Calculations on Mo3Si4 [#139] with r2SCAN (remark: +0.88 eV on another face) yield a r2SCAN-calculated ΔΔE_ads(H − S) of 1.88 eV. With r2SCAN, we obtain for cubic Laves phase LaNi2 (remark: +2.59 eV on another face) a r2SCAN-calculated ΔΔE_ads(H − S) of 2.86 eV.